Computed values

At the DFT-PBE level, GaAlAsSb [R3m] shows a computed Eg^dir of 0.425 eV.
According to DFT-HSE06, SnSi5 [C2/m] has a computed Eg^dir of 0.698 eV.
At the DFT-PBEsol level, Sr4Al2TaNbO12 [I4/mmm] shows a computed Eg^dir of 0.752 eV.
At the HSE06@PBE level, orthorhombic Ag2SO4 shows a computed Eg^dir of 3.221 eV.
At the WC level, SrMgS2 [R-3m] (+2% uniaxial strain along [11-20]) shows a computed Eg^dir of 2.806 eV.
At the PBEsol+D3(BJ) level, 8H-ZnS [P63mc] (-4.5% biaxial strain in the (0001) plane) shows a computed Eg^dir of 2.084 eV. As measured, unstrained ZnS (8H, P63mc) has a band gap of 3.83 eV.
According to rev-vdW-DF2, MgSnO3 [R3m] (on the lattice of MgGeO3) has a computed Eg^dir of 0.339 eV.
According to BLYP, SrSc2HfO6 [P4/mmm] (at 3 GPa) has a computed Eg^dir of 1.677 eV.